Simulation summary

ωB97M-V//ωB97X-D3(BJ) gives the gas-phase ligand exchange Ir(acac)(cod) + AlH3 → IrH(cod) + AlH2(acac) (acac: acetylacetonate, cod: 1,5-cyclooctadiene) (remark: not checked against measurements) a singlet TS enthalpy at 298 K with respect to the isolated reactants (step 2 of 2) of -172.0 kJ/mol.

rev-vdW-DF2 gives the reaction CHCHO* → C2H2* + O* on Pt(111) a d_TS(C-O), breaking bond of 2.12 Å, a magnitude of the imaginary frequency at the transition state in the rigid-slab approximation of 337 cm-1, a q_ads(TS), net Bader charge of -0.61 e and a zero-point energy correction to the forward activation energy of -0.09 eV.

CCSD(T)//ωB97X-D3(BJ) predicts that the gas-phase ion-pair formation e⁻ + GeClI → GeI⁺ + Cl⁻ + e⁻ (remark: not checked against measurements) has a thermochemical threshold at 0 K of 7.54 eV.

binary-encounter-Bethe (BEB) theory on Hartree-Fock orbitals with an ωB97M-V threshold gives gaseous GeHBr2 (name: dibromogermyl radical) (remark: not checked against measurements) a total electron impact ionisation cross-section at 70 eV of 11.5 Å², a total electron impact ionisation cross-section at 100 eV of 10.7 Å², a total electron impact ionisation cross-section at 200 eV of 7.89 Å², a total electron impact ionisation cross-section at 500 eV of 4.37 Å² and a total electron impact ionisation cross-section at 1000 eV of 2.59 Å².

r²SCAN+rVV10 gives Y- and Nb-codoped o-Hf0.5Zr0.5O2 (Pca2₁), Y at 12.5% and Nb at 12.5% of the cation sublattice (fully relaxed, one Hf12Zr12Y4Nb4O64 SQS, lowest unconstrained polarization switching pathway found for 32 f.u.) an average volume per cation in the transition-state structure of 34.17 Å3 and a calculated energy gap (at the transition state) of 3.66 eV.

HSE06 ΔSCF on r²SCAN geometries gives an O atom (neighbours Zn at 2.00 Å (which has 4 O), In at 2.09 Å (5 O), In at 2.20 Å (5 O), In at 2.45 Å (6 O); 2.23 Å from the defect) at an O vacancy (charge +2; the missing O was bonded to 2 In, 1 Ga and 1 Zn; nearest metals Zn at 2.0 Å, In at 2.3 Å, In at 2.4 Å, Ga at 2.5 Å and Ga at 2.7 Å) in amorphous In-Ga-Zn oxide (In:Ga:Zn = 4:2:3) (remark: not checked against measurements; a learned potential made the glass; without the cell's charged background, about 0.2 eV higher per unit of positive charge) an O 1s core-level binding energy shift relative to the O average in the defect-free film of 0.16 eV.

r2SCAN predicts that an O atom (bonded to 2 Ga and 2 Zn; to 2 Ga and 1 Zn without the defect; 3.16 Å from the defect) at an O vacancy (charge +2; the missing O was bonded to 2 In and 1 Zn; nearest metals In at 2.2 Å, In at 2.5 Å, Zn at 2.7 Å, Ga at 3.4 Å and Ga at 3.5 Å) in amorphous multicomponent oxide with In, Ga and Zn cations in a mole ratio of 1:3:2 (remark: not checked against measurements; a learned potential made the glass; includes a lasting rearrangement of the glass; without the cell's charged background, about 0.2 eV higher per unit of positive charge; with the core hole its sign may differ) has an O 1s BE shift (initial state only) vs. mean O BE of the defect-free film of -0.18 eV and an initial-state ΔBE(O 1s) vs. the same atom without the defect of 0.16 eV.

ωB97M-V//r²SCAN+rVV10 predicts that the reaction N-H* + MoO2Cl2 → N-MoO2Cl* + HCl at a full inhibitor layer of CF3COOH (bound by CF3COOH + NH2* → C2O2F3* + NH3; 3.4 per nm²) on NH2/NH-terminated amorphous Si3N4 (4.3 NH2/nm², 4.3 NH/nm²) (in-plane cell area 1.16 nm²) (remark: not checked against measurements; its edge-sharing tetrahedra may be unusually reactive; one patch of a glass that a learned potential made; the slab has a lower form) has an E_TS − E(separated reactants) of 0.60 eV, a transition-state energy relative to the adsorbed state of 1.42 eV, an E(adsorbed products) − E(separated reactants) of 0.27 eV and a reaction energy to the fully separated products, referenced to the separated reactants of 0.09 eV.